Simulation summary

formula, symmetry, case, measured, method, remark, result
rhombohedral GeGaSbS4, "R3m, #160", -, -, LDA, -, atomic volume 19.7 Å³/atom
β-quartz silica, -, -, -, PBEsol, -, structural energy difference relative to the C2221 form 6.70 meV/atom
orthorhombic InGa3PAs3, "Pmm2, #25", +1.5% uniaxial strain along [010], -, PET-OMAD-S (machine-learned potential), -, atomic volume 23.5 Å³/atom
WNbS3Se, Cm, -, -, PBE+D3(BJ), -, ρ 6.817 g/cc; average nearest-neighbor distance ⟨dNN⟩ 2.438 angstrom; lattice parameter a 23.91 angstrom; length of lattice vector b 3.264 angstrom; unit-cell parameter c 5.660 angstrom; lattice angle β of the conventional cell 94.60 degrees
tetragonal CsO2, I4/mmm, +2% biaxial strain in the (001) plane, -, PBEsol, -, DOS within ~0.2 eV of EF 2.198 states/eV per atom; average Fermi velocity 0.998 10⁵ m/s; strain-induced change in total energy 2.822 meV/atom; average of the two in-plane principal stresses (tension taken as positive) 0.960 GPa
tetragonal Na2Ag2SeTe, "P4mm, #99", -, -, PBE+D3, doubtful: the gap is so narrow that the bands may be inverted, direction-averaged hole mass mh (harmonic mean) 0.144 m_0
monoclinic YGa2AlN4, "Pm, #6", -, -, PET-OMat-S (machine-learned potential), -, bulk elastic modulus 145 GPa
triclinic Ca4Fe7Ni2O17, "P1, #1", -, -, PBE+U, -, total magnetic moment per atom 0.27 μB/atom
Pt3Se4Te2, -, sheet, -, PBE, -, DOS within ~0.2 eV of EF 0.266 states/eV per atom
trigonal InAlSb2, "P3m1, #156", +2% uniaxial strain along [11-20], -, LDA, without LO-TO splitting, ω_max(Γ) 311 cm^-1
orthorhombic YScIn2N4, "Pmm2, #25", +0.8% uniaxial strain along [100], -, PBE, -, strain-induced change in total energy 0.678 meV/atom; uniaxial stress σ (positive in tension) 2.237 GPa
Zr5C2N3, I4/mmm, -, -, PBE, -, enthalpy of formation -1.50 eV per atom
AlP, F-43m, on the lattice of AlAs, unstrained AlP (F-43m): Debye temperature 687 K (300 K), TPSS, -, polycrystalline Poisson's ratio ν (Hill average) 0.157; polycrystalline longitudinal sound velocity 7.308 km s⁻¹; shear sound speed (polycrystalline) 4.663 km s⁻¹; Debye temperature from elastic wave velocities 534.6 K
Ga5P2As3, I-4m2, -1.6% biaxial strain in the (001) plane, -, LDA, -, atomic volume 20.7 Å³/atom
tetragonal Pb2ZrNbO6, "P4/mmm, #123", at 10 GPa, -, PET-MAD-S 1.6 (machine-learned potential), -, atomic volume 13.1 Å³/atom
monoclinic NaMgBO3, "C2/c, #15", +0.5% uniaxial strain along [100], -, PBE, -, conduction-band effective mass 0.46 m_0
trigonal GeBi4Te7, "P-3m1, #164", +2.25% shear strain between [11-20] and [1-100], -, GFN1-xTB (tight binding), -, strain-induced change in total energy 1.265 meV/atom; shearing stress (τ) 0.622 GPa
monoclinic AuFeO2, "C2/m, #12", -, -, MACE-MPA-0 (machine-learned potential), doubtful, bulk elastic modulus 133 GPa
tetragonal HfZrSi2O8, "I-4, #82", -, -, PBEsol+U, -, conduction-band effective mass 6.19 m_0
hexagonal La2YCr3O9, "P63cm, #185", -, -, PBE+U, -, total magnetic moment per atom 0.60 μB/atom
Ge3C, P3m1, -, -, LDA, -, atomic volume 16.2 Å³/atom
tetragonal Mn6RuPtN2, "P4/mmm, #123", -, -, PBE, doubtful, lattice parameter a 3.882 angstrom; unit-cell parameter c 7.754 angstrom; ρ 9.291 g/cc; average nearest-neighbor distance ⟨dNN⟩ 2.091 angstrom; shortest N nearest-neighbour distance 1.931 angstrom; maximum distance from N to its first-shell neighbors 1.946 angstrom
ScGaN2, R-3m, -, -, WC, -, direction-averaged hole mass mh (harmonic mean) 0.639 m_0
CuAu-ordered AlInAs2, "P-4m2, #115", -, -, PBEsol, without LO-TO splitting, ω_max(Γ) 345 cm^-1